Calculated properties

According to r²SCAN, Tl_Si at a 60-degree perfect dislocation in Si (silicon) (Fd3̄m) (Burgers vector 1/2⟨110⟩, line along ⟨110⟩, glide plane (111), core structure: glide set, with a 5/7 ring and its core atoms paired along the line, one defect per 15.4 Å of line) has a nearest-neighbour distance of Tl in the bulk, charge state -1 of 2.53 Å and a net charge on the thallium atom from Löwdin population analysis, for the bulk defect with total charge -1 of -0.22 e.